Computed values

[r2SCAN+rVV10] Ru(0001) (clean), band of the W-C stretch of C bonded to O and W (mixed with the skeletal bend at C bonded to O and Ru; 2 modes per cell) at the reacting site after the step W(CO)5* → W(CO)4* + CO* (earlier: W(CO)6 dissociates at its bond to CO), 1.0 nm² cell (remark: such values missed their lab check in r2SCAN+rVV10; the product may have lower forms): intensity-weighted mean harmonic frequency = 427 cm⁻¹
[RPBE] Bi adatom on Fe(100) (remark: the same calculation in r2SCAN+rVV10 missed its lab check on barriers): adatom migration barrier for hopping in the most favorable direction = 0.676 eV, activation energy for adatom exchange with a surface atom = 1.100 eV
[HSE06 on r2SCAN geometries] amorphous ternary oxide containing indium and zinc in a mole ratio of 1 to 5, O atom (bonded to 4 Zn at 1.91 to 2.03 Å), defect-free, quenched sample 3 (remark: such values missed their lab check; a learned potential made the glass): NQCC C_Q for ¹⁷O = -2.69 MHz
[r2SCAN] amorphous ternary oxide containing indium and zinc in a mole ratio of 5 to 1, In atom (bonded to 6 O; 3.51 Å from the defect) at interstitial H (charge -1; as a hydroxyl; nearest metals Zn at 2.6 Å, In at 2.6 Å, In at 2.7 Å, In at 2.8 Å and In at 2.8 Å) (remark: such values missed their lab check, which had only other elements; a learned potential made the glass; it may ionize in a larger cell; metals trap two of the electrons, and in HSE06 such forms are almost never as stable as charge +1; includes a lasting rearrangement of the glass): QCC C_Q for In-115 = -116 MHz, electric field gradient asymmetry parameter = 0.68
[rev-vdW-DF2] Nb on Mo's site beside P on S's site in free-standing monolayer 2H-MoS2 (remark: not checked against measurements): formation energy when neutral (from bcc Nb, black P, bcc Mo and α-S) = 1.77 eV
[HSE06 on r2SCAN geometries] In-Ga-Zn oxide (amorphous, 2:3:1 metal atomic ratio), Ga atom (bonded to 4 O at 1.82 to 1.87 Å) (the lower in coupling of 2 such), defect-free, quenched sample 5 (remark: such values missed their lab check; a learned potential made the glass): gallium-71 quadrupolar coupling C_Q = -11.4 MHz
[harmonic transition-state theory on optB88-vdW//rev-vdW-DF2] the reaction AlH(CH3)2* → AlH(CH3)* + CH3* on Al-terminated RuAl(100) precovered with 11.2 CO per nm², 1.07 nm² cell (remark: the same calculation in rev-vdW-DF2 missed its lab check on clean surfaces' barriers; the layer rearranges into a higher form than its reference, and a lower one may exist; an adsorbed state may be short-lived; the barrier may be too low, as DFT didn't follow the whole path): log10(k_rev/s⁻¹) at 300 °C, per site at unit coverages = 4.3
[r2SCAN] dimolybdenum carbide (Mo2C) (space group Pbcn), Li dissolved, rich limits set by the pure elements or spontaneous vacancies, ignoring other compounds (remark: not checked against measurements): Q_int (equilibrium, Mo-rich, from the most stable site) = 3.81 eV, Q_int (equilibrium, C-rich, from the most stable site) = 4.07 eV
[PBEsol on HSE06 geometries] monoclinic HfO2 (space group P21/c), N on O's site next to Sc on Hf's site, charge -1, spin 1/2, on the O site with 4 Hf at a mean 2.20 Å, about C1 symmetry, nucleus: Hf with 6 O at 2.08 to 2.24 Å and 1 N at 2.19 Å, 2.19 Å from the atom with the most spin (remark: this charge is never the stable one): net unpaired spin inside the atomic Voronoi polyhedron = -0.006 electrons
[HSE06] wurtzite GaN (space group P63mc), Sc on Ga's site next to Zn on Ga's site, charge 0, spin 1/2, about Cs symmetry, nucleus: Ga with 4 N at 1.91 to 1.95 Å, 3.82 Å from the atom with the most spin, mean of 2 alike (remark: the isotropic part lacks core polarization): gallium-69 hyperfine parameter along the principal axis of weakest coupling = -15.9 MHz, ⁶⁹Ga principal hyperfine coupling constant (second largest in magnitude) = -16.0 MHz, ⁶⁹Ga A-tensor eigenvalue of largest magnitude = -16.8 MHz
[r2SCAN] P diffusion along the coincidence interface of Ru(0001) with Si-terminated 3C-SiC(111), matched at 4:3 surface cells, rotated by 30°, SiC strained by 1.4% and 1.4% (remark: this method missed its lab check; an idealized interface): relative energy of substitutional P, referenced to the most stable P state there = 0.00 eV, relative energy of the substitutional P–vacancy pair on Ru sites, referenced to the most stable P state there = 1.55 eV, relative energy of the P interstitial or interstitialcy, referenced to the most stable P state there = 1.64 eV
[r2SCAN+rVV10] 2H-MoTe2 (P63/mmc) with Re on 3.12% of the Mo sites (4.1×10²⁰ cm⁻³), bulk layered crystal, periodic array of neutral dopants, at the undoped r2SCAN+rVV10 lattice, site symmetry mm2 (remark: not checked against measurements; another form is close in energy, and other methods may prefer it): mean radius R1 of the first coordination shell of Re = 2.695 Å, shortest nearest-neighbour bond length at the rhenium atom = 2.655 Å, largest distance from Re to a nearest neighbor = 2.715 Å, Re displacement from the substitutional site = 0.19 Å, total spin moment per impurity = 1 μ_B, mean nearest-neighbour distance at the substitution site in the pristine host = 2.722 Å
[r2SCAN] Be-doped InSb (F-43m, 9.0×10²⁰ cm⁻³, 6.25% of In sites substituted), periodic array of neutral dopants, at the undoped r2SCAN+rVV10 lattice, no spin-orbit coupling (remark: not checked against measurements): band velocity at the Fermi surface normalized to the undoped band's (corrected for the dopant array's band folding) = 0.97, Bloch spectral weight of the unfolded band at the Fermi level EF = 97 %, site-projected band weight on Be (Fermi surface) = 0.8 %, wavefunction weight of the undoped band on the replaced atom at kF = 1.4 %
[rev-vdW-DF2] reaction SiH4* → SiH3* + H* on Si-terminated PtSi(011) (axes b < a < c) precovered with 3.8 CH2CHCH2 per nm², 1.58 nm² cell (remark: this method missed its lab check on clean surfaces' barriers; the barrier may be too low, as DFT didn't follow the whole path): Ea from the adsorbed reactant = 0.59 eV, Ea of the reverse step, with the products adsorbed apart as the reference = 1.08 eV, Ea,app (from the gas-phase reactant) = 0.32 eV
[HSE06 on r2SCAN geometries] one extra Mn atom in organosilicate glass (SiCOH) with a 1:1 methyl:Si ratio, mean over cells' lowest sites (remark: not checked against measurements; the glass is a bond-switching model): charge-state transition level (+2/+1) referenced to the VBM = 3.17 eV, charge-state transition level (+1/0) referenced to the VBM = 3.48 eV
[LAK on r2SCAN geometries] amorphous ternary oxide containing indium and gallium in a mole ratio of 3 to 1, O atom (bonded to 2 In and 1 Ga; 3.89 Å from the defect) at an O vacancy (charge +2; the missing O was bonded to 2 In and 2 Ga; nearest metals Ga at 2.3 Å, In at 2.3 Å, Ga at 2.4 Å, In at 2.6 Å and Ga at 3.4 Å) (remark: such values missed their lab check; a learned potential made the glass; includes a lasting rearrangement of the glass): NQCC C_Q for ¹⁷O = 4.74 MHz
[harmonic transition-state theory on r2SCAN+rVV10//rev-vdW-DF2] reaction MoCp2Cl2* → MoCp2Cl* + Cl* on Mo(110) precovered with 24.0 B per nm², 1.75 nm² cell (remark: the same calculation in rev-vdW-DF2 missed its lab check on clean surfaces' barriers; the search may have missed a lower arrangement of the layer; may be too fast, as any rise to the separated fragments isn't counted): log10 of the forward rate constant in s⁻¹ at 200 °C = 9.4, log10 of the forward rate constant in s⁻¹ at 300 °C = 10.1, log10 of the forward rate constant in s⁻¹ at 400 °C = 10.6, log10 of the reactive sticking probability at 300 °C = 0.0
[HSE06 on r2SCAN geometries] amorphous ternary oxide containing gallium and zinc in a mole ratio of 1 to 5, O atom (bonded to 1 Ga and 2 Zn; 3.17 Å from the defect) at an O vacancy holding two H (charge +2; as one H on metal and a hydroxyl; the missing O was bonded to 1 Ga and 3 Zn; nearest metals Ga at 1.8 Å, Zn at 1.9 Å, Zn at 2.5 Å, Ga at 3.2 Å and Zn at 3.2 Å) (remark: such values missed their lab check; a learned potential made the glass): NQCC C_Q for ¹⁷O = 3.95 MHz
[rev-vdW-DF2] InGaZnO4 (amorphous, surface OH: 6.9 nm⁻²), band of the skeletal bend at Al bonded to C and three O (the lower in wavenumber of 2 such; 2 modes per cell) at the reacting site before the step O-AlMe(OiPr)* + H2O → O-Al(OH)(OiPr)* + CH4 (earlier: AlMe2(OiPr) monomer binds at O-H and loses Me as CH4), 1.2 nm² cell (remark: not checked against measurements; one small patch, and a learned potential made the glass): infrared intensity I⊥ (per cell, field perpendicular to the surface plane) = 10 km/mol
[r2SCAN molecular dynamics] AlAs (space group F-43m), recoiling As atom, bonded to 4 Al, 144-atom cell at 0 K, kicked along [1 0.08 0.09], 55° from pointing at a bonded neighbour, on a line that passes 1.5 Å from the Al atom 4.5 Å ahead: peak kinetic energy of the most energetic secondary recoil for a primary recoil of 6.91 eV = 0.8 eV, peak kinetic energy of the most energetic secondary recoil for a primary recoil of 8.29 eV = 1.6 eV, peak kinetic energy of the most energetic secondary recoil for a primary recoil of 9.95 eV = 1.1 eV, peak kinetic energy of the most energetic secondary recoil for a primary recoil of 11.9 eV = 0.9 eV, peak kinetic energy of the most energetic secondary recoil for a primary recoil of 13.1 eV = 0.9 eV, peak kinetic energy of the most energetic secondary recoil for a primary recoil of 14.3 eV = 0.7 eV
[transition-state theory on r2SCAN+rVV10] amorphous SiOCN with 11% H (modelled as Si40O40N18C10H14), reaction Si-C + HCl → Si-Cl + H-C of one molecule with one Si-C bond, at one 2.03 Å bond picked for a low transition state, with the attacked Si bonded to 1 O, 1 N and 2 C, and the leaving C to 4 Si at angles of 99°, 115° and 116° to the bond (remark: not checked against measurements; the glass is a bond-switching model; the highest of 2 saddles; no tunnelling or back reaction): log10 prefactor (s⁻¹, incl. ZPE term, 900 °C) = 12.3
[LAK on r2SCAN geometries] In-Ga-Zn oxide (amorphous, 1:3:6 metal atomic ratio), O atom (bonded to 1 Ga and 3 Zn; to 1 Ga and 2 Zn without the defect; 3.26 Å from the defect) at an O vacancy holding two H (charge +2; as one H on metal and a hydroxyl; the missing O was bonded to 4 Zn; nearest metals Zn at 1.8 Å, Zn at 2.1 Å, Zn at 2.7 Å, Zn at 2.9 Å and Ga at 3.5 Å) (remark: such values missed their lab check; a learned potential made the glass): NQCC C_Q for ¹⁷O = 2.53 MHz
[HSE06-D3(BJ)//r2SCAN+rVV10] bulk solid phase of NiO (space group Fm-3m), etch reaction NiO(s) + 2 HCl(g) + TMEDA(g) → NiCl2(TMEDA)(g) + H2O(g) (TMEDA = tetramethylethylenediamine) (remark: only r2SCAN+rVV10 has a lab check's verdict): energy of the overall reaction per atom removed = -1.44 eV
[rev-vdW-DF2] reaction Si2H6* → 2 SiH3* on Co/Si-terminated CoSi(100) precovered with 13.7 Si per nm², 1.17 nm² cell (remark: this method missed its lab check on clean surfaces' barriers): Ea from the adsorbed reactant = 0.95 eV, Ea of the reverse step, with the products adsorbed apart as the reference = 2.21 eV, Ea,app (from the gas-phase reactant) = 0.54 eV